Simulation summary

Crystal, Case, Functional, Remark, Result
OH⁻ attack on an Al(OH)2(H2O)-OAl(OH)2(H2O) cluster representing Al2O3 with Al–O bond rupture in aqueous medium, "hydrolytic pathway, 1 M etchant, 3 added explicit waters", DLPNO-CCSD(T)/CBS//B3LYP-D4 plus ωB97M-V/SMD solvation, "this method missed its lab check; the change with temperature is unreliable; the metal has fewer neighbors than in many solids, so may react far more easily than its film; the metal may hold too few waters; ωB97M-V's barriers on metals are below measured ones; forms with a further bridge, which can be much lower, were left out", log10 of the Eyring rate constant per bond (s⁻¹) at 80 °C and 1 M etchant 8.0
reaction CHCHCCHCH* → CHCHC* + C2H2* on Si-terminated PtSi(011) (axes b < a < c), -, harmonic transition-state theory on optB88-vdW//rev-vdW-DF2, the same calculation in rev-vdW-DF2 missed its lab check on barriers; a lower minimum than the products' lies just after the saddle, "lg(k_rev/s⁻¹) at 300 °C, site-normalised, unit coverages 1.3"